Simulation summary

* Mg at the Σ3(112)[1-10] symmetric tilt GB in fcc Ir, substitutional at Ir site, 5.52 solute atoms/nm²: PBEsol with spin–orbit coupling + Landauer transport (remark: the same calculation in r2SCAN missed its lab check on pure metals' clean boundaries; may not be converged) ΔRA relative to the clean boundary 0.479 fΩ m², area-specific resistance 1.08 fΩ m², R̄ 67.3 %, G/A (Landauer) 0.6227 ×10¹⁵ S/m²
* Zn in bcc Mo (at the Σ3 (110) twist GB), substitutional at Mo site, 2.37 solute atoms/nm²: LAK + Landauer transport (remark: the same calculation in r2SCAN missed its lab check on pure metals' clean boundaries; may not be converged) ΔRA relative to the clean boundary 0.19 fΩ m², area-specific resistance 0.982 fΩ m², R̄ 52.2 %, G/A (Landauer) 0.5316 ×10¹⁵ S/m²
* Mo at the Σ3 (112)[1-10] symmetric tilt grain boundary (coherent twin) in bcc W, substituting for W, 8.13 solute atoms per nm²: r²SCAN + Landauer transport (remark: this method missed its lab check on pure metals' clean boundaries; the functionals differ widely on the added resistance; may not be converged) ΔRA relative to the clean boundary 0.029 fΩ m², area-specific resistance 1.02 fΩ m², R̄ 46.2 %, G/A (Landauer) 0.4506 ×10¹⁵ S/m²